Calculated properties

Cd3Be3S5Se (P3m1, trigonal) (ε_[0001] = +1%, uniaxial) was studied in HSE06@PBE, where its calculated energy band gap equals 2.50 eV.
Within RPBE, Cd4S3Se (P3m1, trigonal) is found to have a mean atomic volume of 27.9 Å3/atom.
Within PET-OMAD-S (machine-learned potential), CdRuPAs (R3m) is found to have a formation energy of 0.06 eV/atom.
GeSi2O6 (C2, monoclinic) was studied in r²SCAN (remark: doubtful), where its direction-averaged hole mass m_h (harmonic mean) equals 3.460 m_e.